DFT results

Within transition-state theory on r²SCAN+rVV10, an isolated Ru adatom on Cu(100) with 25% Ir in the top layer (remark: not checked against measurements; the adatom is metastable, as it's lower once it enters or rearranges the surface; the added element's arrangement is assumed) is found to have a Γ<sub>hop</sub> per path in the easiest direction at 25 °C of 2.5e-05 s⁻¹, a Γ<sub>hop</sub> per path in the easiest direction at 100 °C of 0.071 s⁻¹, a Γ<sub>hop</sub> per path in the easiest direction at 250 °C of 630 s⁻¹ and a Γ<sub>hop</sub> per path in the easiest direction at 400 °C of 96000 s⁻¹. Within HSE06-D3(BJ)//r²SCAN+rVV10, the reaction Mg(CH3)2* → Mg vacancy + Mg(CH3)2(g) at a top Mg atom (originally bonded to 5 Cl) on MgCl<sub>2</sub>(10-14) (1.56 nm² surface cell) (remark: not checked against measurements) is found to have an energy to desorb the etch product of 2.35 eV. the gas-phase reaction ClO<sub>2</sub>⁻ → ClO + O⁻ was studied in ωB97M-V//ωB97X-D3(BJ) (remark: not checked against measurements), where its ΔE<sub>diss</sub>(0 K) equals 3.08 eV. the gas-phase ion-pair formation e⁻ + Hf(MeCp)(NMe2)2 → Hf(NMe2)2⁺ + MeCp⁻ + e⁻ was studied in ωB97M-V//ωB97X-D3(BJ) (remark: not checked against measurements), where its reaction threshold energy from thermochemistry at 0 K equals 8.39 eV. Within rev-vdW-DF2, a bilayer of H-MoSTe (S-Mo-Te from the bottom) on WSe2 in AbA CaC stacking (sites lettered from the bottom, anions in capitals, strained to a common lattice) (remark: not checked against measurements; sensitive to the choice of valence shells) is found to have a total energy referenced to the AbA BcB-stacked structure of 10.42 meV per unit cell and an interlayer distance between facing atomic planes of 3.066 angstrom. The ligand transfer F* + SiBr4 → Br* + SiFBr3, which hands Br to a top Hf atom (originally bonded to 5 F and 1 O) on amorphous HfO<sub>2</sub> surface with an F coverage of 6.7 nm⁻² (1.19 nm² surface cell) was studied in r²SCAN+rVV10 (remark: this method missed its lab check on barriers; a higher saddle may lie on the way; one patch of a glass that a learned potential made; the barrier may be largely the molecule's release from another site; the surface is metastable, as it has a lower form), where its forward activation barrier starting from the adsorbed reactant equals 0.84 eV, its transition-state energy relative to the separated reactants equals 0.05 eV, its activation energy of the reverse reaction, measured from the adsorbed products equals 0.94 eV and its E<sub>a</sub>,overall (largest rise from any state to a later one, incl. desorption) equals 0.84 eV. A random atom in non-crystalline In–Ga–Zn oxide with [In]:[Ga]:[Zn] = 1:4:1 (without defects) was studied in r²SCAN ΔSCF (remark: not checked against measurements; a learned potential made the glass), where its chemical shift of the O 1s binding energy with respect to its average in the defect-free film, averaged over the 3 O atoms bound to 2 Ga and 1 Zn equals 0.23 eV, its average O 1s chemical shift for oxygen bonded to 3 Ga (7 sites, relative to the mean oxygen binding energy in the defect-free film) equals 0.13 eV, its chemical shift of the O 1s binding energy with respect to its average in the defect-free film, averaged over the 3 O atoms bound to 1 In and 2 Ga equals 0.05 eV, its site-averaged Zn 2p CLS (4 sites, site BE minus mean Zn BE in the defect-free film) equals 0.30 eV, its Zn 2p BE shift vs. the defect-free film's Zn mean (lowest of 4 sites) equals 0.01 eV and its Zn 2p chemical shift with respect to the average Zn 2p binding energy in the defect-free film, highest of 4 sites equals 0.65 eV. An O atom (bonded to 2 In and 2 Zn; 3.40 Å from the defect) at an O vacancy (charge 0; the missing O was bonded to 1 In and 3 Zn; nearest metals Zn at 1.4 Å, Zn at 1.8 Å, In at 2.0 Å, Zn at 2.5 Å and Zn at 3.1 Å) in a-InZnO (In:Zn = 1:3) was studied in r²SCAN (remark: not checked against measurements; a learned potential made the glass; the structure isn't a minimum in HSE06; with the core hole its sign may differ), where its O 1s binding energy shift in the initial-state approximation, relative to the O mean in the pristine film equals 0.13 eV and its ΔE<sub>B</sub>(O 1s, initial state) with respect to the same site in the defect-free cell equals -0.03 eV. Within HSE06 on r²SCAN geometries, a Ga atom (neighbours O at 1.82, 1.85, 1.86 and 1.91 Å; nearest metal Ga at 3.01 Å; 4.0 Å from the defect) at an O vacancy holding one H (charge 0; as H on metal; the missing O was bonded to 3 Ga; nearest metals Ga at 1.8 Å, Ga at 2.0 Å, Ga at 2.6 Å, Ga at 2.7 Å and Ga at 3.0 Å) in amorphous form of Ga<sub>2</sub>O<sub>3</sub> (remark: not checked against measurements; a learned potential made the glass; it may ionize in a larger cell; this method's Ga and In couplings were 30 to 70% too small in two measured radicals; the isotropic part lacks core polarization; this form is never the stable one in HSE06) is found to have a Ga-69 isotropic HFCC of 125 MHz, a ⁶⁹Ga hyperfine tensor eigenvalue closest to zero of 122 MHz, an intermediate-magnitude principal component of the gallium-69 hyperfine interaction of 123 MHz and a largest-magnitude ⁶⁹Ga A-tensor principal component of 128 MHz. the Mo(NH)(CO)<sub>4</sub> adsorbate on the mixed molybdenum/nitrogen termination of beta-Mo<sub>2</sub>N(001) was studied in optB88-vdW//rev-vdW-DF2 (remark: the same calculation in rev-vdW-DF2 missed its lab check; some starts fell apart, so it may be short-lived), where its formation energy w.r.t. Mo(s) + CH<sub>4</sub>(g) + H<sub>2</sub>O(g) + NH<sub>3</sub>(g) + H<sub>2</sub>(g) equals 3.72 eV. Within B3LYP-D4/C-PCM, the second transition state in the aqueous cleavage of the Si-Si bond of SiH2(OH)-SiH2PH2 (a cluster model of phosphorus-doped silicon) by OH⁻ (3 further explicit waters, etchant at 1 mol/L, associative path; at this point: Si-Si breaks) is found to have an interatomic distance r(Si-Si) for the bond to the departing group of 2.727 angstrom and an imaginary-mode frequency ν<sub>i</sub> (magnitude) of 104 cm^-1. Within scalar-relativistic MP2, an isolated system of one neutral osmium atom and one neutral gold atom (lowest electronic state found, relative to the separated-atom limit) (remark: not checked against measurements) is found to have an interaction potential at an internuclear distance of 0.45 Å of 7873.0 eV, an interaction potential at an internuclear distance of 0.5 Å of 5484.4 eV, an interaction potential at an internuclear distance of 1 Å of 325.2 eV and an interaction potential at an internuclear distance of 1.1 Å of 201.4 eV. Within a mean-field microkinetic model on rev-vdW-DF2 (worse than guessing on published processes), thermal ALD of WSi2 on Si-terminated tetragonal WSi2(112) from W(CO)6, then SiH2Cl2 (doses: 10 Pa for 2 s then 100 Pa for 10 s, with 5 s purges) (remark: this model missed its lab check; growth from the precursor alone may be false; the model has no sink for the precursor's carbon, so any that stays limits growth; no growth of WSi2, with solid SiC favoured; that may be false, as this functional puts deposition too far uphill) is found to have a net Si atom uptake per ALD cycle at 100 °C of 0.00 atoms/nm² and a net W atom uptake per ALD cycle at 100 °C of 0.00 atoms/nm². GaN (space group P63mc) doped with 2.7×10²¹ cm⁻³ Si (6.25% of the N sublattice) (periodically repeated neutral dopants, lattice constants fixed at the undoped r2SCAN values, no SOC) was studied in HSE06 on r²SCAN geometries (remark: not checked against measurements; one dopant per cell can't show mixed charge states), where its ratio of free-carrier concentration in the host bands to dopant concentration equals 0.00. substitutional point defect Nb_B in an unsupported h-BN monolayer was studied in r²SCAN+rVV10+SOC (remark: such values missed their lab check), where its transition level ε(2+/+) measured from the VBM equals -1.67 eV, its charge-state transition energy E(+2/+1) on the absolute vacuum scale equals -7.72 eV, its transition level ε(+/0) measured from the VBM equals 1.42 eV, its charge-state transition energy E(+1/0) on the absolute vacuum scale equals -4.62 eV, its transition level ε(0/-) measured from the VBM equals 4.16 eV and its charge-state transition energy E(0/-1) on the absolute vacuum scale equals -1.88 eV. NH<sub>3</sub> on clean α-Al<sub>2</sub>O<sub>3</sub>(0001) (molecular adsorption, coverage 0.73 nm⁻²) was studied in r²SCAN+rVV10, where its electronic adsorption energy ΔE<sub>ads</sub>, exothermic negative equals -1.83 eV. the gas-phase reaction Hf(N(CH3)2)3Cp + SiH3NHSiH3 → Hf(N(SiH3)2)(N(CH3)2)2Cp + HN(CH3)2 (second reactant: a molecular model of an imide bridge; surface modeled: silicon nitride) was studied in r²SCAN-D4//ωB97X-D3(BJ) (remark: not checked against measurements), where its singlet TS enthalpy relative to isolated reactants (T = 298 K) equals 7.7 kJ/mol. an isolated pair of neutral S and Cs atoms (lowest electronic state found, positive if the Cs end is positive) was studied in scalar-relativistic r²SCAN, where its electric dipole moment μ(r = 0.6 Å) equals 1.70 D, its electric dipole moment μ(r = 0.7 Å) equals 1.97 D, its electric dipole moment μ(r = 0.8 Å) equals 3.17 D, its electric dipole moment μ(r = 0.9 Å) equals 2.48 D, its electric dipole moment μ(r = 1 Å) equals 1.31 D and its electric dipole moment μ(r = 1.1 Å) equals 1.01 D. the gas-phase DEA pathway from TaF<sub>4</sub>(NCO) to the fragment anion NCO⁻ and its neutral counterpart TaF<sub>4</sub> was studied in B2GP-PLYP-D3(BJ)//ωB97X-D3(BJ) (remark: not checked against measurements), where its reaction threshold energy from thermochemistry at 0 K equals 1.19 eV. A C atom (bonded to 1 C at 1.52 Å and 3 Si at 1.95 to 2.01 Å; 1.5 Å from the defect's centre; 1.3 Å into the 4H-SiC from the interface at the Si face (0001) of 4H-SiC) at a C dangling bond (backed by three C, a C on a Si site of the top layer) (charge +1; 1.2 Å into the 4H-SiC from the interface at the Si face (0001) of 4H-SiC) in a stack of SiO2 on the polar faces of 4H-SiC (model 4) was studied in HSE (remark: one small model of the interface), where its carbon partial atomic charge (IAO scheme, ground state) equals -0.75 e. substitutional Cl at the O site in low-density amorphous InGaZnO<sub>4</sub> (ρ = 4.75 g/cm³) (avg. over sites) was studied in HSE06 (relaxed in HSE06) (remark: a learned potential made the glass; not checked against measurements; some of its traps are shallow in r2SCAN, and may ionise in a larger cell), where its transition level ε(+/-) measured down from the CBM equals -0.01 eV. Within r²SCAN-D4//ωB97X-D3(BJ), gaseous FeBr (name: iron monobromide) (remark: a ground state's spin is unsure) is found to have an electronic spin-state splitting E<sub>quartet</sub> − E<sub>sextet</sub> of 0.10 eV. The etch reaction HfF4(s) + pyridine(g) → HfF4(py)(g) (py = pyridine) of bulk HfF4 in C2/c was studied in ωB97M-V//r²SCAN+rVV10 (remark: only r2SCAN+rVV10 has a lab check's verdict), where its overall ΔE per removed atom equals 1.58 eV. A Zn atom (bonded to 5 O at 1.94 to 2.35 Å) in amorphous In-Zn oxide (In:Zn = 1:1) (defect-free, quenched sample 3) was studied in r²SCAN with semicore states (remark: such values missed their lab check; a learned potential made the glass), where its ⁶⁷Zn quadrupole coupling constant (C_Q) equals -21.3 MHz. the aqueous cleavage of the Si-N bond of Si(NHSiH3)F2-NHSiH3 (a cluster model of silicon nitride) by water (3 further explicit waters, in pure water, associative path) was studied in r²SCAN-D4/SMD//B3LYP-D4 (remark: this method missed its lab check; in ωB97M-V/SMD it lies below a neighboring minimum, so is no barrier from that side), where its ΔG(separated reactants → TS2) at 25 °C (H transfer) equals 19.2 kJ/mol and its ΔG(separated reactants → H-transfer TS3) at 25 °C equals 15.7 kJ/mol. Within r²SCAN, cleavage through a sheet of Ru on Pt sites in the (111) plane of Pt in Fm-3m (3.72 Ru per nm² or 1 per 4 primitive cells of the plane, neutral cell, cut between atomic planes 2.27 Å apart) (remark: not checked against measurements; a lower, probably false magnetic state was set aside) is found to have a Griffith work of fracture after relaxation (both fracture surfaces together) of 3.71 J m⁻². Within LAK on r²SCAN geometries, an O atom (bonded to 4 Zn at 1.94 to 2.05 Å) in non-crystalline In–Ga–Zn oxide with [In]:[Ga]:[Zn] = 1:1:4 (quenched, defect-free, sample ID 4) (remark: such values missed their lab check; a learned potential made the glass) is found to have a C_Q (e²qQ/h) of ¹⁷O of 3.65 MHz. a free-standing (100) film of 6 cation layers cut from monoclinic (P21/c) Hf0.5Zr0.5O2 (Hf and Zr in alternate planes, with 2 × (O replaced by NH) on each face per 27 Å² cell) was studied in r²SCAN+rVV10 (remark: the same calculation in HSE06 missed its lab check; sensitive to the arrangement of H; the k-mesh can miss a band edge), where its mean bulk-based ionization potential (IP) of the top and bottom surfaces equals 6.15 eV. monoclinic BaCuN in C2/c (r2SCAN-relaxed structure, b < c < a) was studied in r²SCAN + Boltzmann transport with a constant mean free path (remark: this method missed its lab check; its Fermi surface is small, so slight doping could change this greatly; it has a gap, or nearly one, in some functional, so may be no metal; the bands' parts of the mean Hall coefficient nearly cancel, so unequal scattering could change even its sign; so anisotropic that a polycrystal's value can lie far from the mean), where its direction-averaged ordinary low-field Hall coefficient R<sub>H</sub> at 295 K (negative for electrons) equals -426 ×10⁻¹⁰ m³/C. Within LDA on r²SCAN geometries, slip by 1/6[11-2] on (111) in ZnS in F-43m (in the glide set, under 2% compressive biaxial strain in the plane) (remark: not checked against measurements) is found to have an unstable stacking fault energy γ<sub>usf</sub> with relaxation only normal to the slip plane of 955 mJ/m² and a generalized stacking fault energy (GSFE) at the end of the slip path, relaxed only normal to the fault plane of 7.7 mJ/m². Within B2GP-PLYP-D3(BJ)//ωB97X-D3(BJ), the gas-phase dissociative ionization e⁻ + CuH(vtms) → Cu(vtms)⁺ (rearranged) + H + 2 e⁻ (vtms: vinyltrimethylsilane) (remark: not checked against measurements) is found to have a reaction threshold energy from thermochemistry at 0 K of 8.95 eV. Within transition-state theory on optB88-vdW//r²SCAN+rVV10, the reaction MoCl5 → MoCl4* + Cl* at a full inhibitor layer of ethanethiol (bound by EtSH → C2H5S* + ½ H2; 5.9 per nm²) on clean (110) surface of molybdenum (surface cell area 1.54 nm², p = 10 Pa) (remark: not checked against measurements; each molecule is taken to wait as the bound ion; from a constrained structure, not a true saddle; the adsorbed precursor is ionized, so this holds only at about one per cell; the inhibitors move aside, over an unknown barrier; the product can fall back, so it assumes a further step that takes 1 s; the top may be a constrained point on the way into the layer; with estimated vibrations) is found to have a log10 of the net rate per site in s⁻¹ at 250 °C, ignoring competing reactions of -9.9, a log10 of the net rate per site in s⁻¹ at 400 °C, ignoring competing reactions of -8.0 and a log10 of the net rate per site in s⁻¹ at 550 °C, ignoring competing reactions of -6.8.